## otherwise H-covered Si(110), band of the Si-H stretch of SiH bonded to three Si (mixed with the Ge-H stretch of GeH3 bonded to Si; 3 modes per cell) at the reacting site after the step Ge2H6(g) → GeH3* + GeH3* (at two bonded surface atoms (bare Si and bare Ge)), 1.3 nm² cell
DFT-PBEsol results
remark: the product may have lower forms
mean bond distance of the stretching bonds: 1.507 angstrom

## non-crystalline In–Ga–Zn oxide with [In]:[Ga]:[Zn] = 3:1:1, O atom (bonded to 1 In, 1 Ga and 2 Zn; 3.97 Å from the defect) at an O vacancy holding one H (charge -1; as H on metal; the missing O was bonded to 2 In, 1 Ga and 1 Zn; nearest metals Zn at 2.0 Å, Ga at 2.1 Å, In at 2.3 Å, In at 2.5 Å and In at 3.2 Å)
LAK on r2SCAN geometries results
remark: such values missed their lab check; a learned potential made the glass; it may ionize in a larger cell; metals trap two of the electrons, and in HSE06 such forms are almost never as stable as charge +1
electric quadrupole coupling constant C_Q of the O-17 nucleus: 2.64 MHz